Simulation summary

SrSiO3 (Pm-3m), -0.8% uniaxial strain along [110] | HSE06+BSE | n_BSE(589 nm) 1.981; vs observed: unstrained SrSiO3 (monoclinic): refractive index = 1.599 (at 589 nm, smaller of two listed indices)